Computed values

Calculations on a surface Al atom (bonded to 3 O, and to C of the adsorbate; 0.4 Å above the adsorbate-free surface's top heavy atom) beside intact adsorbed pyrrole on bare α-Al2O3(0001) (coverage 0.73 per nm²) with HSE06 ΔSCF on r2SCAN+rVV10 geometries yield an Al 2p3/2 CLS relative to the substrate component of -0.32 eV.